Calculated properties

Compound  Case  Method  Remark  Vibrational frequency of Ar in the fixed host (lowest of three modes) [cm⁻¹]  Vibrational frequency of Ar in the fixed host (middle of three modes) [cm⁻¹]  Vibrational frequency of Ar in the fixed host (highest of three modes) [cm⁻¹]
added argon atom in amorphous TiSi  in one cell, at the most stable site, with nearby atoms Ti 2.63, Ti 3.04, Ti 3.14, Ti 3.18, Ti 3.26 Å away  DFT (r2SCAN)  a most stable site has a host atom moved to another place, and a lower one may have been missed; a learned potential made the glass  158  199  220